Computed values

Experiment gives undoped Cu2CdSiS4 (orthorhombic, Pmn21) a band gap of 2.45 eV. With hybrid DFT (HSE06), we obtain for a Bi-for-Cd substitution (BiCd) in Cu2CdSiS4 (I-42m) (1/5 substitution) a calculated widest band gap in the vicinity of the Fermi level of 1.163 eV, a calculated energy of the lowest unoccupied state relative to the highest occupied state of 1.163 eV, a total spin moment per cell of 1 Bohr magnetons and a max. atomic spin moment ms of 0.323 Bohr magnetons.